formula & symmetry & case & functional & adsorption energy of H by RPBE [eV] & adsorption energy of CH3 by RPBE [eV] & adsorption energy of H less that of CH3 by RPBE [eV] \\
\hline
Cu3CdZnIn & R3m & (10-11) facet & RPBE & -0.18 & 1.07 & -1.25 \\